First-principles data

* SrScCuTe3 (space group P21/m): HSEsol calculated electronic band gap 0.91 eV
* manganese palladium oxide (MnPdO4) (space group P2_1/c), neutral missing O atom (next to 2 Mn and 1 Pd), 36-atom cell, from the pure elements: HSE06 (remark: doubtful: it includes the strain energy of another functional's geometry) E_form 1.38 eV